DFT results

We ran DFT (PBEsol) on rhombohedral ordered ZnSe0.5Te0.5 in R3m, rhombohedral (remark: without LO-TO splitting) and found that its maximum zone-center phonon frequency (no LO-TO splitting) is 212 cm^-1. When rhombohedral GeSi11 in R3, rhombohedral is calculated with r2SCAN meta-GGA (remark: without LO-TO splitting), the maximum zone-center phonon frequency (no LO-TO splitting) is 509 cm^-1.